tetragonal NaLaS2 in I4_1/amd, (110) surface plane, 4.1 Å film by DFT (PBE) → ionization energy 4.72 eV
CsI, thin film exposing the (001) face, about 12 Å thick, with K for the outermost Cs by rSCAN → ionization energy 5.96 eV